According to LAK, In₂NP(11-20) surface in P3m1, No. 156 (5.8 Å film) has an ionization potential of 5.43 eV.
At the PET-OMAD-S (machine-learned potential) level, N substituting for C in GeSiCSn in R3m (1 in 7) shows a ΔE_sub of -0.89 eV.
According to PET-OMat-S (machine-learned potential), Ni₃RuSi₈ in Pm-3m, No. 221 has a B_0 of 156 GPa.
According to LAK, Liᵢ⁰ in Ge₁₁Si in P1, No. 1 (36-atom cell, Si-rich) (remark: doubtful: it includes the strain energy of another functional's geometry) has a defect formation enthalpy ΔH_f of 0.90 eV.